Calculated properties

| formula | space group | theory | remark | result |
|---|---|---|---|---|
| IrTlPbH₆ | P3m1 | r2SCAN shifted to the HSE06 gap | - | refractive index at 589 nm (across c) 2.86; refractive index at 589 nm (along c) 2.66 |
| LiCO₂Br | Pmmn | r2SCAN+rVV10 | - | hole mass (along b) 2.1 m_e; hole mass (along a) 4.0 m_e |
| C₈H₉CuF₈N₄Sb | P4/nmm | r2SCAN+rVV10 | - | hydrostatic bulk modulus 35.0 GPa |
| Cu₂NiSiO₅ | C2/m | r2SCAN+U | - | elastic constant (C11) 218 GPa; elastic constant (C12) 117 GPa; elastic constant (C13) 91.9 GPa; elastic constant (C22) 201 GPa; elastic constant (C23) 96.6 GPa; elastic constant (C33) 235 GPa |
| NiRhPd₁₄ | Amm2 | r2SCAN | - | computed band gap 0.00 eV |
| Ti₆ZnAl₅ | Cmmm | r2SCAN | - | field gradient Vzz (Zn) -5.43 ×10²¹ V/m²; field gradient's asymmetry (Zn) 0.02; quadrupole coupling size (Zn) 16.0 MHz; highest NQR line (Zn) 4.80 MHz |
| Sr₂Au₃ | Cmcm | r2SCAN | - | width of hyperbolic range 0.00 eV; mean interband ε2 from 800 to 2500 nm 18 |
| Ca4Au3Sn | Pmm2 | r2SCAN | - | plasma frequency 3.56 eV; rms Fermi velocity 5.20 ×10⁵ m/s; resistivity times mean free path 22.0 ×10⁻¹⁶ Ω m²; lowest plasma frequency 2.47 eV; highest plasma frequency 4.52 eV; resistivity times mean free path along best axis 14.3 ×10⁻¹⁶ Ω m² |
| HfZr₂Bi₃ | Cmcm | r2SCAN+rVV10 | - | states at the Fermi level per eV per atom of its element (Hf 5d) 0.93; states at the Fermi level per eV per atom of its element (Zr 4d) 0.85; states at the Fermi level per eV per atom of its element (Bi 6s) 0.010; states at the Fermi level per eV per atom of its element (Bi 6p) 0.15 |
| TiNiCu | I4mm | r2SCAN | - | states at the Fermi level 0.43 per eV per atom |
| ScPd4Al3 | R-3m | r2SCAN | metallic, and in good metals electrons carry most of the heat | bulk over shear modulus 3.35; longitudinal sound speed 5.25 km/s; transverse sound speed 2.43 km/s; mean sound speed 2.74 km/s; Debye temperature 329 K; minimum lattice thermal conductivity 0.92 W/(m K) |
| Rh₂Sn₃ | P6₃/mmc | r2SCAN | - | field gradient Vzz (Rh) -8.07 ×10²¹ V/m²; field gradient's asymmetry (Rh) 0.00 |
| Ba₈PdIn₂ | C2/m | r2SCAN | - | electrons per atom (filled shells, In 5p) 3.6; band centre from the Fermi level (filled shells, In 5p) -0.76 eV |
| triplite-type Co₂(PO₄)F | - | r2SCAN+U | - | electron density of states mass 36 m_e; effective density of conduction states at 300 K 5.5e+21 per cm³; distance to the next conduction band of its spin 0.00 eV; hole mass 8.7 m_e; hole density of states mass 7.0 m_e; effective density of valence states at 300 K 4.6e+20 per cm³ |
| HfGaSn | Cmcm | r2SCAN | - | volume 20.1 Å³/atom |
| CeAm3O8 | R-3m | r2SCAN | - | volume 13.1 Å³/atom |